1. Sr5Mg, (10-10) film, about 12 Å thick ({11-20} on the underlying hexagonal axes), with Cd for the outermost Sr: LDA work function Φ 1.54 eV
2. TeO2 [Ima2]: HSE06 calculated energy gap 4.03 eV; vs experimental value: TeO2 (α, P41212): optical gap 3.75 eV
3. Rh<sub>2</sub>CaB<sub>2</sub> [Fddd], (010) face, film thickness 4.6 Å: r2SCAN surface energy 1.72 J/m^2
4. reidite (zirconium silicate) [I4<sub>1</sub>/a], point defect Sn<sub>Zr</sub>, 1-in-8 replacement: r²SCAN+D3(BJ) substitutional energy 6.54 eV